At the PBEsol level, rhombohedral Bi2Zn3Ca3SbH3 (R3, rhombohedral) shows an aggregate compressional wave velocity V_P of 3.780 km s⁻¹, a shear sound speed (polycrystalline) of 2.196 km s⁻¹ and a Debye characteristic temperature from elastic data of 268.9 K.
At the PBEsol level, monoclinic AuRbO2 (C2/m, monoclinic) shows an aggregate compressional wave velocity V_P of 3.074 km s⁻¹, a shear sound speed (polycrystalline) of 1.433 km s⁻¹ and a Debye characteristic temperature from elastic data of 182.4 K.